At the a mean-field microkinetic model on rev-vdW-DF2 (worse than guessing on published processes) level, thermal ALD of Rh on Rh(111) from Rh(CH2CHCH2)3, then CH3CH2I, then H2 (doses: 10 Pa for 2 s then 100 Pa for 10 s then 100 Pa for 10 s, with 5 s purges) (remark: this model missed its lab check; the model has no sink for the precursor's carbon, so any that stays limits growth; the precursor may go on decomposing, so the real window may end far lower; the film may be impure; by-products leave only because the model's crowding weakens their binding; the window has gaps) shows a low-temperature edge of the ALD window for temperatures scanned from 50 to 400 °C of 50 °C.